Simulation summary

Q: What does WC give for the neutral Rh<sub>Ca</sub> defect in AlCa<sub>2</sub>Rh<sub>3</sub>Si<sub>4</sub> in P-4m2 (30-atom cell, from the pure elements) (remark: doubtful: it includes the strain energy of another functional's geometry)?
A: The defect formation enthalpy ΔH<sub>f</sub> is 2.20 eV.

Q: What does r2SCAN+rVV10 give for TaCo in P21/m?
A: The density of states within about 0.4 eV of the Fermi energy is 0.553 states/eV per atom.

Task: estimate the DFT-PBEsol result for S substituting for Te in Ba2Ag2SeTeF2 in P4mm (1 in 4).
Answer: calculated largest energy gap near the Fermi level 1.268 eV and calculated highest occupied to lowest unoccupied eigenvalue gap 1.268 eV

Task: estimate the WC result for a (10-10)-oriented film of GaPt<sub>2</sub>Y (about 11 Å thick (on the ordered crystal's own axes), with Ni for the outermost Pt).
Answer: workfunction 2.99 eV

Task: estimate the MACE-MPA-0 (machine-learned potential) result for CsO<sub>4</sub>OsRb in I-4.
Answer: incompressibility 18 GPa

Q: What does MACE-MPA-0 (machine-learned potential) give for the neutral V<sub>Rb</sub> defect in CuK<sub>4</sub>O<sub>2</sub>RbSe in P4/mmm (36-atom cell, from the pure elements)?
A: The defect formation enthalpy ΔH<sub>f</sub> is 0.62 eV.

Task: estimate the PET-MAD-S 1.6+D3(BJ) (machine-learned potential) result for As<sub>3</sub>SbSe<sub>8</sub> in Cm.
Answer: V/N 26.2 Å³/atom

Q: What does PET-OMat-S (machine-learned potential) give for the Ru<sub>Ge</sub> defect in Ge<sub>2</sub>Hf<sub>3</sub> in P4/mbm (1 in 12)?
A: The energy of substitution is 1.24 eV.